{"compound": "ZnPS₃", "space_group": "C2/m", "system": "atomically thin sheet, 1-layer slab", "method": "rev-vdW-DF2", "cleaving energy [J m⁻²]": 0.29}